Simulation summary

HSE06 on r2SCAN+rVV10 geometries predicts that a free-standing (110) film of 8 cation layers cut from polar orthorhombic (Pca21) Hf0.5Zr0.5O2 (polar axis c, Hf and Zr in alternate planes, with 3 × (O replaced by NH) on each face per 37 Å² cell) (remark: not checked against measurements; sensitive to the arrangement of H) has a magnitude of the vacuum-level offset between the two faces of 0.00 eV and a shift in bulk-based ionization potential from the bare-slab value (averaged over both surfaces) of 0.04 eV.
DD-RSH-CAM predicts that a W_Ti center in rutile (TiO2) (remark: a further charge may be stable) has a maximum stable charge state, q_max of 2 e and a lowest charge state that is stable of 0.00 e.
LAK ΔSCF on r2SCAN geometries gives an In atom (neighbours O at 2.08, 2.14, 2.18, 2.22, 2.31 and 2.37 Å; nearest metal In at 3.32 Å) in amorphous-phase In2O3 (defect-free, quenched sample 1) (remark: not checked against measurements; a learned potential made the glass) an In 3d core-level binding energy shift relative to the In average in the defect-free film of -0.02 eV.
detailed balance with unit sticking on RPBE//rev-vdW-DF2 gives Ni(CH2CHCH2)Cp adsorbed on Ni/Si-terminated NiSi(010) (axes b < a < c) (remark: the same calculation in rev-vdW-DF2 missed its lab check on binding energies) a common logarithm of the desorption rate coefficient k_des in s⁻¹ at 200 °C of 11.8, a common logarithm of the desorption rate coefficient k_des in s⁻¹ at 300 °C of 12.9 and a common logarithm of the desorption rate coefficient k_des in s⁻¹ at 400 °C of 13.6.
LAK ΔSCF on r2SCAN geometries gives an In atom (neighbours O at 2.02, 2.16, 2.19, 2.21 and 2.25 Å; nearest metal Ga at 2.96 Å; 2.54 Å from the defect) at an O vacancy (charge +2; the missing O was bonded to 3 In and 1 Ga; nearest metals In at 2.1 Å, In at 2.5 Å, In at 2.5 Å, Ga at 2.8 Å and Ga at 3.7 Å) in a-In–Ga–Zn–O with cation ratio In:Ga:Zn = 3:2:1 (remark: not checked against measurements; a learned potential made the glass; without the cell's charged background, about 0.2 eV higher per unit of positive charge) an In 3d core-level binding energy shift relative to the In average in the defect-free film of 0.21 eV.
transition-state theory on r2SCAN+rVV10 gives the reaction Hf(NMe2)4 → C8H23HfN4* + H* (by C-H scission; Hf(NMe2)4 = tetrakis(dimethylamido)hafnium) on disordered RuO2 layer on Ru(0001), with 3.8 OH per nm² (a model of ruthenium's native oxide) (1.57 nm² cell, gas at 10 Pa) (remark: this method missed its lab check on sticking probabilities; a structure isn't fully relaxed; includes a change of the surface's moments; includes a rearrangement of the surface; one patch of a glass that a learned potential made; with estimated vibrations) a base-10 logarithm of the Arrhenius A factor for reaction from the adsorbed precursor state in s⁻¹ at 250 °C of 13.6 and a log10 k_fwd (k_fwd in s⁻¹, adsorbed reactant) at 250 °C of 4.3.
HSE06 gives a Si_i center in β-Si3N4 (charge -3, spin 1/2, about C3h symmetry, nucleus: N with 3 Si at 1.73 to 1.82 Å, 2.73 Å from the atom with the most spin, mean of 3 alike) a smallest-magnitude principal value of the ¹⁴N hyperfine tensor of 0.22 MHz, an intermediate-magnitude principal value of the ¹⁴N hyperfine tensor of -0.34 MHz, a principal ¹⁴N hyperfine coupling constant of largest magnitude of -0.81 MHz and a core spin-polarisation contribution to the ¹⁴N Fermi contact term of -0.11 MHz.
harmonic transition-state theory on r2SCAN+rVV10//rev-vdW-DF2 gives the reaction SiH3SiHSiH3* → SiH3SiH* + SiH3* on Mo/Si-terminated tetragonal MoSi2(110) (remark: the same calculation in rev-vdW-DF2 missed its lab check on barriers; an adsorbate has partly split) a log10 of the rate constant of the forward reaction in s⁻¹ at 200 °C of 8.2, a log10 of the rate constant of the forward reaction in s⁻¹ at 300 °C of 9.0 and a log10 of the rate constant of the forward reaction in s⁻¹ at 400 °C of 9.6.
r2SCAN+rVV10 gives the reaction N-H* + SiH3Cl → N-SiH3* + HCl on amorphous Si2N2O with 1.7 NH2, 3.4 OH and 3.4 NH per nm² (1.18 nm² cell) (remark: not checked against measurements; its edge-sharing tetrahedra may be unusually reactive; one patch of a glass that a learned potential made; the adsorbed by-product has given its proton to another atom; the slab has a lower form) an E(adsorbed products) − E(separated reactants) of -0.54 eV and an energy of desorption of the volatile product of 0.94 eV.
DLPNO-CCSD(T)/CBS//B3LYP-D4 plus ωB97M-V/SMD solvation predicts that the breaking of the Si-N bond of the SiN_x model cluster Si(NHSiH3)2(NH2)-NH2 by the HF/H3O⁺ pair in water (3 further explicit waters, etchant at 1 mol/L, its parts already together, associative path) (remark: this method missed its lab check; no saddle was found, so a constrained structure stands in for it) has a ΔG(separated reactants → Si-N cleavage TS3) at 25 °C of -70.2 kJ/mol.
r2SCAN gives an In atom (bonded to 5 O and 1 H; to 5 O without the defect; 1.84 Å from the defect) at an O vacancy holding one H (charge +1; as H on metal; the missing O was bonded to 1 In and 2 Ga; nearest metals Ga at 1.8 Å, In at 1.9 Å, Ga at 2.2 Å, Ga at 3.6 Å and Ga at 3.7 Å) in a-In–Ga–Zn–O with cation ratio In:Ga:Zn = 1:2:1 (remark: not checked against measurements; a learned potential made the glass; includes a lasting rearrangement of the glass; without the cell's charged background, about 0.2 eV higher per unit of positive charge; with the core hole its sign may differ) an initial-state In 1s core-level binding energy shift relative to the In average in the defect-free film of 0.06 eV and a change in the atom's initial-state In 1s binding energy on introducing the defect of 0.01 eV.
ωB97M-V/SMD//B3LYP-D4 predicts that the aqueous cleavage of the Si-O bond of Si(OSiH3)2F-OSiH3 (a cluster model of SiO2) by water (3 further explicit waters, in pure water, associative path) (remark: this method missed its lab check) has an electronic energy of INT3 (adduct) relative to the separated reactants of -9.5 kJ/mol, an electronic energy change from the isolated reactants to the fourth TS (cleavage of the silicon–oxygen bond) of -6.9 kJ/mol and an Eel(product complex) − Eel(separated reactants) of -26.9 kJ/mol.